Calculated properties

With LAK ΔSCF on r2SCAN geometries, we obtain for the nearest metal to an H on metal at an O vacancy holding two H (charge 0) in Ga2O3 (amorphous) (remark: not checked against measurements; a learned potential made the glass) an average Ga 2p binding energy shift for 16 sites occupied by Ga, with respect to the Ga average in the defect-free film of -0.07 eV, a Ga 2p BE shift vs. the defect-free film's Ga mean (lowest of 16 Ga sites) of -0.84 eV, a Ga 2p BE shift vs. the defect-free film's Ga mean (highest of 16 sites occupied by Ga) of 0.64 eV, a 1σ spread of the Ga 2p core-level binding-energy shift over 16 sites where that atom is Ga of 0.39 eV, an average Ga 2p binding energy of the 7 sites bonded to 3 O and 1 H minus the average for Ga in the defect-free film of -0.13 eV and an average Ga 2p binding energy of the 7 sites bonded to 4 O and 1 H minus the average for Ga in the defect-free film of 0.00 eV.

With r2SCAN+rVV10, we obtain for AlEt3 adsorbed on fluorinated bixbyite In2O3(111), with 3.4 bridging F per nm² (adsorbed as the whole molecule, 0.56 per square nanometre) (remark: at best metastable, as a reacted form is lower in r2SCAN+rVV10) a total Bader charge summed over the adsorbate atoms, net of nuclear charge of 0.32 e and a ΔE_vac on adsorption of -0.13 eV.

With r2SCAN+rVV10, we obtain for cubic zinc-blende ZnO with 16.7% of the cations substituted by Li and 16.7% by Al (cell and ions relaxed to zero stress, single Zn32Li8Al8O48 SQS cell) a unit-cell volume per cation site of 22.26 Å^3.

With r2SCAN+rVV10//rev-vdW-DF2, we obtain for the elementary step SiH4(ads) → SiH3(ads) + H(ads) on CsCl-structured RuSi(110) terminated by both Ru and Si, at a trimethylenemethane precoverage of 2.1 nm⁻² (0.97 nm² cell, tmm: trimethylenemethane) (remark: the same calculation in rev-vdW-DF2 missed its lab check on clean surfaces' barriers; it may split as it lands) an activation energy (Ea) relative to the adsorbed reactant state of 0.39 eV.

With r2SCAN+rVV10, we obtain for the SrVO3(001)/wz-GaN(0001)/SrVO3(001) heterostructure in short circuit with SrO electrode termination at both interfaces (8 cation planes thick, cubic perovskite SrVO3 strained to fit the film, abrupt single-domain model, planes counted from the interface that the polarization points away from) (remark: not checked against measurements; an electrode reconstructed) an average cation charge from Bader analysis in cation layer 7 of 1.61 e and an average cation charge from Bader analysis in cation layer 8 of 1.47 e.

With optB88-vdW//rev-vdW-DF2, we obtain for SiCl4 adsorbed on the Co/Si-terminated (100) surface of CoSi at an acetylacetonate precoverage of 2.6 nm⁻² (1.56 nm² cell, acac: acetylacetonate) (remark: the same calculation in rev-vdW-DF2 missed its lab check on clean surfaces) a chemisorption or physisorption energy (negative if bound) of -0.61 eV.

With ωB97X-D3(BJ), we obtain for the gas-phase reaction Hf(CH3O)(MeCp)2(CH3) + SiH3OSiOSiH3 → Hf(Si(CH3)(OSiH3)2)(CH3O)(MeCp)2 (second reactant: a molecular model of a twofold Si, which is a silylene; surface modeled: silica) a S(products) − S(reactants) at 298 K and 1 bar of -201.5 J/(mol K) and a ΔZPVE from reactants to products of 9.9 kJ/mol.

With optB88-vdW on rev-vdW-DF2 geometries, we obtain for an ordered monolayer of the carboxylic acid C11H5F17O2 (R-COOH → RCOO* + ½ H2, R = 1H,1H,2H,2H-perfluorodecyl) on clean Pt(111) single-crystal surface (grafting density 3.75 molecules/nm², 1 per simulation cell) (remark: this kind of calculation missed its lab check; such changes were mostly too negative; noisy by about 0.05 eV) a work function change upon coating of 0.18 eV.